With HSE06, we obtain for the (100) facet of orthorhombic Sb<sub>2</sub>Se<sub>3</sub> (outermost layer Se, subsurface Sb, from the bulk band edges) an E<sub>vac</sub> − E<sub>CBM</sub> of 4.30 eV. In experiments on Sb2Se3 (Pnma), the electron affinity is 4.15 eV.
With r2SCAN+U, we obtain for paired Mo-on-Y and Y-on-Mo antisites in Y<sub>2</sub>MoO<sub>5</sub> (Pnma) (charge: 0) an antisite pair formation energy (nearby sites) of 2.01 eV.
Calculations on the (111) facet of GdCu<sub>4</sub>In (F-43m) (outermost layer Gd, subsurface Cu and, on the other side, outermost layer 3 Cu, subsurface In) with r²SCAN yield a γ<sub>avg</sub> of 1.53 J/m² and an average tensile surface stress (τ<sub>11</sub> + τ<sub>22</sub>)/2 of 1.4 N/m.
With r²SCAN, we obtain for the (110) facet of Sr<sub>2</sub>RhF<sub>8</sub> (C2/m) (outermost layer F, subsurface Sr) a specific surface energy of 0.54 J/m².